Computed values

Within DFT-LDA, ordered YAl₀.₇₅Ga₀.₂₅O₃ (P-1) (remark: doubtful: it includes the strain energy of another functional's geometry) is found to have a ΔH_mix relative to YGaO₃ (Pnma) and YAlO₃ (Pnma) of 5.547 meV atom⁻¹.